We ran r²SCAN on In2Sr (space group P63/mmc) and found that its E_form is -0.62 eV/atom.